Computed values

Q: What does r2SCAN with HSE06 band edges give for Mg at the Sc position in cubic Sc2O3 (Ia-3, #206) (position 24d, fractional coordinates 0.29, 0, 0.25, growth limit with the lowest E_form for this defect)?
A: The formation energy with the Fermi level at midgap is -0.03 eV.

Q: What does HSE06 hybrid DFT give for the (100) surface of InAlCl4 (Pnma) (ending in Cl over AlCl2 and In, from the bulk band edges)?
A: The electron affinity is 2.80 eV.

Task: estimate the HSE06 hybrid DFT result for Li at the Ca position in orthorhombic SrCa(CO3)2 (Pmc21, #26) (remark: further charges may be stable).
Answer: acceptor ionization energy (0/-) 0.75 eV and (0/-) acceptor level below the conduction band 6.04 eV

Q: What does r2SCAN+U give for the (010) face of orthorhombic CrCl2 (Pnnm, #58) (outermost layer Cl, subsurface Cr)?
A: The tensile surface stress τ averaged over in-plane directions is 0.2 N/m.

Task: estimate the r2SCAN+rVV10 result for the (1-10) surface of Tl3SbS4 (P-1) (ending in Tl over Tl and S).
Answer: theoretical surface bandgap E_g 1.55 eV

Task: estimate the HSE06 hybrid DFT result for the (010) face of monoclinic Pb2UTeO8 (P21/c, #14) (outermost layer O, subsurface Pb, from the bulk band edges).
Answer: ionization energy 7.14 eV

Task: estimate the r2SCAN with HSE06 band edges result for a vacant Si site in monoclinic CuSi2P3 (Cc, #9) (4a site at x = 0.01, y = 0.25, z = 0.5, growth conditions giving the lowest defect formation energy).
Answer: formation energy with the Fermi level at midgap 2.29 eV

Q: What does HSE06 hybrid DFT give for the (110) surface of YCu2O4 (I41/a) (ending in half a plane of Y over O, from the bulk band edges)?
A: The ionization energy is 5.59 eV.

Task: estimate the r2SCAN+rVV10 result for the (100) face of orthorhombic CsPbPSe4 (Pnma, #62) (outermost layer Cs, subsurface Se).
Answer: tensile surface stress τ averaged over in-plane directions 0.1 N/m

Q: What does r2SCAN+rVV10 give for a random alloy of SnS1.744O0.256 (P-3m1)?
A: The avg. NN spacing (Sn–S) is 2.56 Å and the avg. NN spacing (Sn–O) is 2.15 Å.

Task: estimate the r2SCAN meta-GGA result for the random-alloy phase of CuRh0.267Ga0.733O2 (R-3m, #166).
Answer: ΔE_f -1.33 eV atom⁻¹

Task: estimate the r2SCAN meta-GGA result for the (110) face of tetragonal RhIn2 (P4/mmm, #123) (outermost layer a half layer of In, subsurface Rh).
Answer: tensile surface stress τ averaged over in-plane directions -0.2 N/m

Q: What does r2SCAN meta-GGA give for the (110) face of tetragonal Mg8Ga (I4/mmm, #139) (outermost layer 3 Mg, subsurface 3 Mg)?
A: The workfunction is 3.76 eV.

Q: What does HSE06 hybrid DFT give for the (021) face of monoclinic SrNiRuO6 (C2, #5) (outermost layer 2 O, subsurface Ru, from the bulk band edges)?
A: The electron affinity is 5.16 eV.

Task: estimate the HSE06 hybrid DFT result for Nb at the Ti position neighboring Mg at the Ti position in rutile TiO2 (remark: sensitive to the host's soft mode; the host may rearrange around Mg_Ti–Nb_Ti(+1)).
Answer: E_bind (energy cost of separating the pair) for (Mg_{Ti}-Nb_{Ti})[+] from Mg_{Ti}[0] + Nb_{Ti}[+] 0.10 eV

Task: estimate the HSE06 hybrid DFT result for C on Sb's site in HgGa4Sb4Te (R3m) (site 3a at 0 0 0.85).
Answer: acceptor ionization energy (0/-) 0.02 eV and (0/-) acceptor level below the conduction band 0.55 eV

Q: What does r2SCAN+U give for a neutral O vacancy in Cr2SiO4 (Fddd) (O-rich)?
A: The ΔE_f is 5.80 eV.

Q: What does r2SCAN with HSE06 band edges give for Ni at the Zn position in ZrCuSiAs-type LaZnAsO?
A: The N_unpaired (q = 0) is 2, the N_unpaired (q = -1) is 1 and the N_unpaired (q = -2) is 0.00.

Q: What does r2SCAN meta-GGA give for the (101) face of tetragonal Sr2Nb5O9 (P4/mmm, #123) (outermost layer a half layer of O, subsurface Nb2O2, 2 O and SrNbO)?
A: The workfunction is 3.08 eV.

Q: What does r2SCAN+rVV10 with HSE06 band edges give for a H interstitial in rock salt SrS?
A: The emission FWHM at 300 K for electron capture in charge state 0 is 0.51 eV.

Q: What does r2SCAN meta-GGA give for the (0001) face of trigonal BiGaTeO6 (P312, #149) (outermost layer a half layer of Bi, subsurface 3 O, from the bulk band edges)?
A: The ionization energy is 5.33 eV.

Q: What does r2SCAN meta-GGA give for the (001) face of orthorhombic NiSnTe (Pmn21, #31) (outermost layer Ni, subsurface Sn)?
A: The workfunction is 4.24 eV.

Task: estimate the r2SCAN meta-GGA result for Si at the Y position neighboring Al at the Y position in cubic Y2O3 (Ia-3, #206) (remark: the host may rearrange around Al_Y–Si_Y(+3)).
Answer: (3+/2+) triple donor level above the valence band -0.10 eV

Task: estimate the r2SCAN meta-GGA result for a neutral vacant Ga site in orthorhombic Ga2GeO5 (Pnnm, #58) (4g site at (0.13, 0.36, 0), under Ga-rich conditions).
Answer: unrelaxed formation energy E_f 11.39 eV and change in net magnetic moment 1 μ_B